amorphous SiO2 with 4.1 OH/nm², reaction O-[C5H13O2Si]* + HfCl4 → O-HfCl3* + [C5H13O2Si]Cl at a full inhibitor layer of trimethoxy(propyl)silane (bound by Si(nPr)(OMe)3 + H* → SiC5H13O2* + CH4O; 2.8 per nm²), 1.45 nm² cell / rev-vdW-DF2//r2SCAN+rVV10 (remark: not checked against measurements; one patch of a glass that a learned potential made; the slab has a lower form) / transition-state energy (relative to the separated reactants): 2.01 eV / activation barrier (from the adsorbed state): 2.79 eV / reaction energy (from the separated reactants to the separated products): -0.09 eV
bare Cu(111), reaction Hf(OiPr)4 → C12H27HfO4* + H* (by C-H scission; Hf(OiPr)4 = tetraisopropoxohafnium) at a full inhibitor layer of butanethiol (bound by BuSH → C4H9S* + ½ H2; 6.1 per nm²), 1.48 nm² cell / optB88-vdW//r2SCAN+rVV10 (remark: not checked against measurements; a surface atom is drawn up, over an unknown barrier; from a constrained structure, not a true saddle) / transition-state energy (relative to the separated reactants): 2.46 eV / activation barrier (from the adsorbed state): 3.49 eV / shift of the transition-state energy by the inhibitor (inhibited less uninhibited surface, each at its best site): 3.16 eV
NH2/NH-terminated amorphous Si3N4 (4.3 NH2/nm², 4.3 NH/nm²), reaction [C5H7O2]* + Ti(NMe2)4 → NMe2* + [C5H7O2]Ti(NMe2)3 (Ti(NMe2)4 = tetrakis(dimethylamido)titanium) at a full inhibitor layer of acetylacetone (enol) (bound by Hacac + NH2* → C5H7O2* + NH3; 3.4 per nm²), 1.16 nm² cell / HSE06-D3(BJ)//r2SCAN+rVV10 (remark: not checked against measurements; from a constrained structure, not a true saddle; its edge-sharing tetrahedra may be unusually reactive; one patch of a glass that a learned potential made; the slab has a lower form) / transition-state energy (relative to the separated reactants): 5.06 eV / activation barrier (from the adsorbed state): 5.81 eV
clean (110) facet of Mo, reaction Mo(CO)6 → Mo(CO)5* + CO* at a full inhibitor layer of aniline (bound by aniline → C6H6N* + ½ H2; 2.6 per nm²), 1.54 nm² cell / rev-vdW-DF2//r2SCAN+rVV10 (remark: not checked against measurements) / transition-state energy (relative to the separated reactants): 1.05 eV / activation barrier (from the adsorbed state): 1.47 eV / shift of the transition-state energy by the inhibitor (inhibited less uninhibited surface, each at its best site): 5.67 eV / reaction energy (from the separated reactants to the adsorbed products): -0.45 eV
clean TiN(100) surface, reaction [C2H6N]* + Ru(EtCp)2 → EtCp* + [C2H6N]Ru(EtCp) (Ru(EtCp)2 = bis(ethylcyclopentadienyl)ruthenium) at a full inhibitor layer of bis(dimethylamino)dimethylsilane (bound by SiMe2(NMe2)2 → SiC4H12N* + C2H6N*; 1.1 per nm²), less one molecule per cell,, 1.78 nm² cell / optB88-vdW//r2SCAN+rVV10 (remark: not checked against measurements; from a constrained structure, not a true saddle) / transition-state energy (relative to the separated reactants): 1.56 eV / activation barrier (from the adsorbed state): 2.77 eV
amorphous Al2O3 with 7.2 OH/nm², reaction [CH3S]* + Mo(CO)6 → [CH3S]Mo(CO)5* + CO at a full inhibitor layer of methanethiol (bound by MeSH + OH* → CH3S* + H2O; 4.5 per nm²), less one molecule per cell,, 1.11 nm² cell / HSE06-D3(BJ)//r2SCAN+rVV10 (remark: not checked against measurements; an unconfirmed saddle; one patch of a glass that a learned potential made; the slab has a lower form) / transition-state energy (relative to the separated reactants): 0.24 eV / activation barrier (from the adsorbed state): 1.08 eV
clean (0001) facet of Ru, reaction HfCp2Cl2 → Hf(C5H5)2Cl* + Cl* (HfCp2Cl2 = dichlorobis(cyclopentadienyl)hafnium) at a full inhibitor layer of aniline (bound by aniline → C6H6N* + ½ H2; 1.9 per nm²), less one molecule per cell,, 1.57 nm² cell / optB88-vdW//r2SCAN+rVV10 (remark: not checked against measurements; an unconfirmed saddle) / transition-state energy (relative to the separated reactants): -1.33 eV / activation barrier (from the adsorbed state): 0.06 eV / shift of the transition-state energy by the inhibitor (inhibited less uninhibited surface, each at its best site): 0.20 eV
clean (110) facet of W, reaction Mo(CO)6 → Mo(CO)5* + CO*, 1.13 nm² cell / optB88-vdW//r2SCAN+rVV10 (remark: r2SCAN+rVV10 missed its lab check on barriers; from a constrained structure, not a true saddle) / transition-state energy (relative to the separated reactants): -4.50 eV
amorphous HfO2 with 6.7 OH/nm², reaction Hf(NMe2)4 → HfC8H24N4(H)* (in which the surface's O-H bond parts, with what it took from the surface in brackets; Hf(NMe2)4 = tetrakis(dimethylamido)hafnium) at a full inhibitor layer of 1,2,4-triazole (bound by triazole + OH* → C2H2N3* + H2O; 4.2 per nm²), 1.19 nm² cell / r2SCAN+rVV10 (remark: not checked against measurements; one patch of a glass that a learned potential made) / transition-state energy (relative to the separated reactants): -0.83 eV / activation barrier (from the adsorbed state): 0.50 eV / shift of the transition-state energy by the inhibitor (inhibited less uninhibited surface, each at its best site): 1.62 eV / reaction energy (from the separated reactants to the adsorbed products): -2.08 eV
a-SiOₓ (x = 1.5, Si44O66 model), reaction Si-Si + NH3 → Si-NH2 + H-Si of one molecule with one Si-Si bond, at one 2.36 Å bond picked for a low product, with the attacked Si bonded to 2 O and 2 Si, and the leaving Si to 2 O and 2 Si at angles of 97°, 115° and 117° to the bond / r2SCAN+rVV10 (remark: barely checked against measurements; the glass is a bond-switching model; other bonds change too; probably about 0.2 eV too low, to judge by coupled cluster on molecules) / transition-state energy (relative to the free gas and the empty glass): 2.84 eV / activation barrier (from the molecule's lowest state beside the bond): 3.53 eV
glassy GeO2, reaction Ge-O + H2O → Ge-OH + H-O of one molecule with one Ge-O bond, at one 1.75 Å bond picked as typical, with the attacked Ge bonded to 4 O, and the leaving O to 2 Ge at an angle of 122° to the bond / rev-vdW-DF2 on r2SCAN+rVV10 geometries (remark: barely checked against measurements; a learned potential made the glass; probably about 0.2 eV too low, to judge by coupled cluster on molecules; the attacked bond doesn't fully break) / transition-state energy (relative to the free gas and the empty glass): 0.93 eV
a-SiN:H ([H] = 20 at.%, cell composition Si44N62H26), reaction Si-H + HF → Si-F + H2 of one molecule with one Si-H bond, at one 1.47 Å bond picked as typical, with the attacked Si bonded to H at 1.47, N at 1.72, N at 1.75 and N at 1.85 Å, and the leaving H to 1 Si / r2SCAN on r2SCAN+rVV10 geometries (remark: barely checked against measurements; the glass is a bond-switching model; probably about 0.2 eV too low, to judge by coupled cluster on molecules) / transition-state energy (relative to the free gas and the empty glass): 1.38 eV